Calculated properties

Fe5Pt4Ni (Pmmm, orthorhombic)
functional: EAM (force field)
volume: 12.5 Å³ per atom

In2Y2B3N7 (Imm2, orthorhombic)
functional: r2SCAN
volume: 11.3 Å³ per atom

TiMnIrPd (P42/mmc, tetragonal)
functional: PBEsol
volume: 13.9 Å³ per atom

Cr3Ge (Pm-3n, cubic), under uniaxial strain of +0.5% in the [111] direction
functional: MACE-MPA-0 (machine-learned potential)
volume: 12.1 Å³ per atom

CdSr2PtO5 (Immm, orthorhombic)
functional: vdW-DF2
volume: 16.1 Å³ per atom

KLiWO4 (I-4)
functional: r2SCAN
volume: 19.1 Å³ per atom

PtPd2In (P4/mmm, tetragonal)
functional: PET-OMat-S (machine-learned potential)
volume: 16.5 Å³ per atom

Ca3In2O5Se (P4/mmm, tetragonal)
functional: LDA
volume: 15.7 Å³ per atom